First-principles data

Calculations on Li2InBS4 (I-4) with WC yield a computed E_g (direct) of 2.928 eV.

Calculations on ordered Mg0.5Zn0.5Se (R3m) (biaxial ε_∥ = -1.2%, (0001) plane) with PBEsol+U yield a computed E_g (direct) of 1.885 eV.

With PBEsol, we obtain for MgTl2SiTe4 (I-42m) (+3% [100] uniaxial strain) a computed E_g (direct) of 0.486 eV.

With mBEEF, we obtain for RbMgBi (P4/nmm) (-0.75% biaxial strain in the (110) plane) a computed E_g (direct) of 0.750 eV.

With QSGW, we obtain for BiPO4 (Cmcm) a computed E_g (direct) of 6.894 eV.

With HSE06, we obtain for HgZn2CdSSe3 (Cm) (biaxial ε_∥ = -0.75%, (001) plane) a computed E_g (direct) of 1.304 eV, an E_strain of 0.688 meV/atom and a half-trace of the in-plane stress tensor (compression negative) of -0.589 GPa.

Calculations on Cs2PdH4 (P42/mnm) (+3.6% uniaxial strain along [001], other dimensions held) with B3PW91 yield a computed E_g (direct) of 4.573 eV.

With HSE06, we obtain for Mg2Cd2SSe3 (P3m1) a computed E_g (direct) of 2.288 eV.